| Formula | Space group | Case | Theory | Base-10 logarithm of the potassium tracer diffusivity D* (or its upper bound) at 1200 K and 2% vacancies on the K sublattice, by MD using a universal MLIP [cm²/s] | log10 partial ionic conductivity of potassium at 1200 K with 2% of K sites unoccupied (MD with a universal ML force field, value or upper bound) [S/cm] | K diffusion activation energy Ea (2% of K sites vacant, MD with a universal MLIP) [eV] |
|---|---|---|---|---|---|---|
| K4MgTe3O12 | R-3m | element: K, temperature: 1200, vacancies: 2 | PET-MAD, by classical dynamics | -6.02 | -1.47 | 0.75 |